{"formula": "neutral complex [Pb(C3H2O4)(H2O)3] in water", "case": "seesaw, singlet, ligand bound by 1 carboxyl O; ligand, in any protonation state: malonate", "xc": "B3LYP-D4/C-PCM with 12 explicit outer waters", "average Pb–O(carboxyl) bond length [Å]": 2.400, "average lead–water bond length [Å]": 2.533, "number of H-bonds donated to outer-shell waters": 4, "number of hydrogen bonds accepted from outer-sphere water molecules": 7}